crystal, symmetry, functional, modulus of rigidity [GPa], Young's modulus of elasticity [GPa]
tetragonal Ta2NbN4, I4/mmm, r2SCAN+rVV10, 199, 494
hexagonal Hf2Ta2C2AsP, P-6m2, DFT-PBEsol, 149, 364
tetragonal ZnBe31O32, P-4m2, DFT (r2SCAN), 157, 381
triclinic Ba3Al4O9, P-1, DFT (r2SCAN), 33, 86
2H-copper gallium oxide, P6_3/mmc, r2SCAN+U, 63, 168
tetragonal Ag2InAlTe4, I-4, DFT (r2SCAN), 16, 42
cubic NaAc3GeTe3, Pm-3m, r2SCAN+rVV10, 28, 70
rhombohedral Li2CoFeO4, R-3m, r2SCAN+U, 93, 230
tetragonal MgNb5Sb2, P-4m2, r2SCAN+rVV10, 62, 165
tetragonal Ag2GaAlSe4, I-4, r2SCAN+rVV10, 15, 42
orthorhombic Cs3VSe4, Pnma, DFT (r2SCAN), 5, 14
NbW2, I4/mmm, DFT (r2SCAN), 121, 316
orthorhombic In4S3, Pnnm, DFT (r2SCAN), 18, 44
CaScGe, Pnma, DFT (r2SCAN), 35, 86
orthorhombic HfNb2C2, Immm, DFT (r2SCAN), 138, 341
La6MgIn, P4/mmm, DFT (r2SCAN), 16, 42